Calculated properties

Crystal	System	Method	Result
one Au atom on a perfect, vacancy-free 1H-WS2 ML sheet (freestanding)	in its adsorbed configuration	r²SCAN+rVV10	net atomic charge of Au from Bader analysis -0.08 e; Hirshfeld atomic spin moment, Au 0.68 Bohr magnetons; total magnetisation 1 Bohr magnetons; minimum Au–S distance 2.32 Å
one gold atom on a free-standing, defect-free graphene sheet	in its adsorbed configuration	r²SCAN+rVV10	net atomic charge of Au from Bader analysis -0.07 e; Hirshfeld atomic spin moment, Au 0.78 Bohr magnetons; total magnetisation 1 Bohr magnetons; minimum Au–C distance 2.36 Å